Computed values

TlAlPo2 in No. 140
functional: GGA-PBEsol
shear modulus (Hill average): 15.47 GPa
Young's modulus (Hill average): 39.26 GPa
elastic constant C11: 38.86 GPa
elastic constant C12: 19.91 GPa
elastic constant C13: 19.55 GPa
elastic constant C33: 64.88 GPa

Ag2BrI in P4/mmm, on the lattice of Na2BrI
functional: PBEsol+D3
shear modulus (Hill average): 6.93 GPa
Young's modulus (Hill average): 18.77 GPa
elastic constant C11: 33.28 GPa
elastic constant C12: 15.69 GPa
elastic constant C13: 16.74 GPa

InGa4Al2N7 in R3m
functional: SevenNet-0 (machine-learned potential)
shear modulus (Hill average): 83.46 GPa
Young's modulus (Hill average): 216.6 GPa
elastic constant C11: 312.6 GPa
elastic constant C12: 119.9 GPa
elastic constant C13: 96.64 GPa
elastic constant C33: 352.4 GPa

CsCaSbCl6 in No. 149
functional: GGA-PBEsol
shear modulus (Hill average): 4.39 GPa
Young's modulus (Hill average): 11.86 GPa
elastic constant C11: 24.70 GPa
elastic constant C12: 16.13 GPa
elastic constant C13: 9.81 GPa

AgAlO2 in No. 166, keeping the AgGaO2 lattice
functional: GGA-PBEsol
shear modulus (Hill average): 60.03 GPa
Young's modulus (Hill average): 153.6 GPa
elastic constant C11: 213.0 GPa
elastic constant C12: 53.99 GPa
elastic constant C13: 41.09 GPa

MnNi2 in P21/m
functional: MEAM (force field)
shear modulus (Hill average): 70.36 GPa
Young's modulus (Hill average): 186.4 GPa
Poisson's ratio (Hill average): 0.324
longitudinal speed of sound in a polycrystal: 5.705 km/s
transverse speed of sound in a polycrystal: 2.909 km/s
elastic Debye temperature: 430.3 K

ordered Hg0.375Zn0.625S0.75Te0.25 in No. 156
functional: GGA-PBEsol
shear modulus (Hill average): 21.78 GPa
Young's modulus (Hill average): 58.42 GPa
elastic constant C11: 88.16 GPa
elastic constant C12: 48.05 GPa
elastic constant C13: 41.53 GPa
elastic constant C33: 114.7 GPa

Ba2Y2Si2O in I4/mmm
functional: MACE-MPA-0+D3(BJ) (machine-learned potential)
shear modulus (Hill average): 35.84 GPa
Young's modulus (Hill average): 89.22 GPa
elastic constant C11: 119.4 GPa
elastic constant C12: 44.14 GPa
elastic constant C13: 27.67 GPa
elastic constant C33: 93.40 GPa

Mn2CoSi in No. 139
functional: SevenNet-l3i5 (machine-learned potential)
shear modulus (Hill average): 69.98 GPa
Young's modulus (Hill average): 184.4 GPa
elastic constant C11: 322.7 GPa
elastic constant C12: 21.91 GPa
elastic constant C13: 160.9 GPa
elastic constant C33: 185.1 GPa

Sc4AsSe3 in No. 139
functional: SevenNet-0 (machine-learned potential)
shear modulus (Hill average): 28.66 GPa
Young's modulus (Hill average): 76.22 GPa
elastic constant C11: 147.1 GPa
elastic constant C12: 38.04 GPa
elastic constant C13: 37.73 GPa
elastic constant C33: 151.4 GPa

ordered CdSe0.5Te0.5 in No. 156
functional: SG4
shear modulus (Hill average): 13.35 GPa
Young's modulus (Hill average): 36.47 GPa
elastic constant C11: 64.30 GPa
elastic constant C12: 38.03 GPa
elastic constant C13: 32.50 GPa

BaAu2SnSeO3 in No. 1
functional: SevenNet-0 (machine-learned potential)
shear modulus (Hill average): 10.36 GPa
Young's modulus (Hill average): 27.27 GPa
Poisson's ratio (Hill average): 0.316
longitudinal speed of sound in a polycrystal: 2.302 km/s
transverse speed of sound in a polycrystal: 1.193 km/s
elastic Debye temperature: 141.5 K

Cd2SnS3 in No. 71
functional: SevenNet-l3i5 (machine-learned potential)
shear modulus (Hill average): 24.47 GPa
Young's modulus (Hill average): 65.22 GPa
Poisson's ratio (Hill average): 0.333
longitudinal speed of sound in a polycrystal: 4.205 km/s
transverse speed of sound in a polycrystal: 2.106 km/s
elastic Debye temperature: 250.8 K

MnFe3Ga4 in No. 146
functional: PET-OMat-S (machine-learned potential)
shear modulus (Hill average): 33.74 GPa
Young's modulus (Hill average): 92.11 GPa
elastic constant C11: 169.2 GPa
elastic constant C12: 103.6 GPa
elastic constant C13: 79.71 GPa
elastic constant C33: 161.8 GPa

ordered Hf0.5Zr0.5Se0.5S2.5 in No. 6
functional: rev-vdW-DF2
shear modulus (Hill average): 21.48 GPa
Young's modulus (Hill average): 54.89 GPa
Poisson's ratio (Hill average): 0.278
hole mass (harmonic mean over directions): 0.624 m_e

SnO2 in No. 122
functional: r²SCAN
shear modulus (Hill average): 5.84 GPa
Young's modulus (Hill average): 15.28 GPa
elastic constant C11: 33.81 GPa
elastic constant C12: 0.83 GPa
elastic constant C13: 10.53 GPa
observed: SnO2 (P42/mnm): shear modulus 98 GPa (polycrystal, 293 K), Young's modulus 263 GPa (298 K)

Hf6CuTe2 in No. 189
functional: PET-MAD-S 1.6 (machine-learned potential)
shear modulus (Hill average): 67.82 GPa
Young's modulus (Hill average): 171.9 GPa
elastic constant C11: 217.1 GPa
elastic constant C12: 78.34 GPa
elastic constant C13: 84.47 GPa
elastic constant C33: 183.8 GPa

Pt3ZrO in No. 221
functional: GGA-PBEsol
shear modulus (Hill average): 27.41 GPa
Young's modulus (Hill average): 78.67 GPa
elastic constant C11: 358.0 GPa
elastic constant C12: 123.4 GPa
elastic constant C44: 3.53 GPa
Poisson's ratio (Hill average): 0.435

MgCd3Se2Te2 in P3m1
functional: PET-OMat-S (machine-learned potential)
shear modulus (Hill average): 13.77 GPa
Young's modulus (Hill average): 36.98 GPa
elastic constant C11: 58.66 GPa
elastic constant C12: 32.15 GPa
elastic constant C13: 26.04 GPa
elastic constant C33: 66.22 GPa

CsGeBiI6 in No. 162
functional: MACE-MPA-0 (machine-learned potential)
shear modulus (Hill average): 2.33 GPa
Young's modulus (Hill average): 6.39 GPa
highest zone-centre vibration of the computed cell: 186.4 cm⁻¹
energy relative to the P312 order: 48.87 meV/atom
Poisson's ratio (Hill average): 0.373
longitudinal speed of sound in a polycrystal: 1.646 km/s

Hg4Zn2Se5Te in No. 156
functional: PET-MAD-S 1.6 (machine-learned potential)
shear modulus (Hill average): 16.44 GPa
Young's modulus (Hill average): 44.27 GPa
elastic constant C11: 66.06 GPa
elastic constant C12: 37.07 GPa
elastic constant C13: 34.32 GPa
elastic constant C33: 93.78 GPa

MgCuSSe in No. 160
functional: SevenNet-0 (machine-learned potential)
shear modulus (Hill average): 9.36 GPa
Young's modulus (Hill average): 26.49 GPa
elastic constant C11: 68.65 GPa
elastic constant C12: 44.86 GPa
elastic constant C13: 42.04 GPa
elastic constant C33: 77.19 GPa

In2Al5Sb6As in No. 160
functional: PET-MAD-S 1.6+D3(BJ) (machine-learned potential)
shear modulus (Hill average): 25.12 GPa
Young's modulus (Hill average): 64.86 GPa
elastic constant C11: 88.75 GPa
elastic constant C12: 34.61 GPa
elastic constant C13: 29.19 GPa
elastic constant C33: 101.5 GPa

AgAlGeO4 in I-4, I-4 order with 33% unlike pairs
functional: MACE-MPA-0 (machine-learned potential)
shear modulus (Hill average): 21.60 GPa
Young's modulus (Hill average): 57.22 GPa
elastic constant C11: 87.84 GPa
elastic constant C12: 31.52 GPa
elastic constant C13: 44.53 GPa
elastic constant C33: 72.28 GPa